First-principles data

At the RPBE//r2SCAN+rVV10 level, the reaction GeCl2(g) + H* → GeHCl2* (insertion in a surface bond) at a surface Ge atom on H-covered Ge(111) (1.25 nm² cell) (remark: not checked against measurements) shows a reactant adsorption energy (negative if bound) of 0.04 eV and a ΔE_rxn from the separated reactants to the product of -0.23 eV.
At the HSE06-D3(BJ)//r2SCAN+rVV10 level, the reaction N2H4(g) + Cl* → N2H3* + HCl(g) (exchange with a surface group; the molecule's H atom bonds to the surface group's Cl atom, and the rest of the molecule stays on the surface) at a surface Ga atom on GaN(11-20), otherwise clean (H* on a neighboring N, 1.14 nm² periodic cell) (remark: not checked against measurements) shows an E_ads before reaction (negative = bound) of -2.10 eV and a ΔE_rxn (separated reactants → separated products) of 0.49 eV.